Ni4IrZn3 (Pmma); r²SCAN; formation enthalpy: -0.15 eV atom⁻¹
K2NiTiS4 (C2/c); r²SCAN+rVV10; formation enthalpy: -1.28 eV atom⁻¹
trigonal Al1 Ga1 Pt4 Y2 (P-3m1); r²SCAN; formation enthalpy: -1.20 eV atom⁻¹
V2Mn3Ga (Cmmm); r²SCAN; formation enthalpy: -0.28 eV atom⁻¹
Ti2MoS4 (C2/m); r²SCAN; formation enthalpy: -1.31 eV atom⁻¹
monoclinic Al8 Ga2 Pt1 (C2/m); r²SCAN; formation enthalpy: -0.16 eV atom⁻¹
cubic Fe3 N1 W3 (Fd-3m); r²SCAN; formation enthalpy: -0.05 eV atom⁻¹
KTi3S6 (R-3); r²SCAN; formation enthalpy: -1.62 eV atom⁻¹
tetragonal Al4 Co2 Ga1 Zr1 (I4/mmm); r²SCAN; formation enthalpy: -0.53 eV atom⁻¹
monoclinic C9H19O4PSi (P21); r²SCAN+rVV10; formation enthalpy: -0.37 eV atom⁻¹
C14H14Cu2I2N4 (P-1); r²SCAN+rVV10; formation enthalpy: -0.02 eV atom⁻¹
orthorhombic La2 Mg1 Ni2 (Cmmm); r²SCAN; formation enthalpy: -0.26 eV atom⁻¹
monoclinic B4 Br5 La4 (C2/m); r²SCAN+rVV10; formation enthalpy: -1.54 eV atom⁻¹
orthorhombic Ba1 Ge1 S2 (Pmc21); r²SCAN+rVV10; formation enthalpy: -1.40 eV atom⁻¹
NiSO4 (P21/m); r²SCAN+U+rVV10; formation enthalpy: -1.38 eV atom⁻¹; vs experiment: NiSO4 (orthorhombic, Cmcm): formation enthalpy -873.2 kJ/mol (298 K)
tetragonal Li1 Pt6 W1 (P4/mmm); r²SCAN; formation enthalpy: -0.39 eV atom⁻¹
NiRhGa2 (P4/mmm); r²SCAN; formation enthalpy: -0.50 eV atom⁻¹
monoclinic C13H18O6 (C2); r²SCAN+rVV10; formation enthalpy: -0.35 eV atom⁻¹
trigonal As4 Ni2 Sr3 Zn2 (P-3m1); r²SCAN; formation enthalpy: -0.84 eV atom⁻¹
triclinic C34H22N4O8 (P-1); r²SCAN+rVV10; formation enthalpy: -0.23 eV atom⁻¹
orthorhombic Bi1 Pd3 (Pmmn); r²SCAN; formation enthalpy: -0.24 eV atom⁻¹
orthorhombic Ca1 Mg5 Pd2 (Immm); r²SCAN; formation enthalpy: -0.41 eV atom⁻¹
tetragonal Fe4 Mg1 Rh5 (P4/mmm); r²SCAN; formation enthalpy: -0.32 eV atom⁻¹
tetragonal Al4 Cu1 Pd3 Sr2 (P-4m2); r²SCAN; formation enthalpy: -0.63 eV atom⁻¹
CaScIr (P4/nmm); r²SCAN; formation enthalpy: -0.69 eV atom⁻¹
rhombohedral Al3 Ge1 Sr2 (R-3m); r²SCAN; formation enthalpy: -0.35 eV atom⁻¹
orthorhombic Ac2 Co1 Si3 (Fmmm); r²SCAN; formation enthalpy: -0.62 eV atom⁻¹
orthorhombic Bi1 In14 Sb1 (Amm2); r²SCAN; formation enthalpy: 0.01 eV atom⁻¹
Sr2Co3O8 (P-1); r²SCAN+U; formation enthalpy: -1.68 eV atom⁻¹
orthorhombic Ba1 Ga1 In4 (Cmcm); r²SCAN; formation enthalpy: -0.33 eV atom⁻¹
tetragonal Ni9 V1 Zr2 (P4/mmm); r²SCAN; formation enthalpy: -0.30 eV atom⁻¹
tetragonal Ba2 Cu2 Sr1 (P4/mbm); r²SCAN; formation enthalpy: 0.05 eV atom⁻¹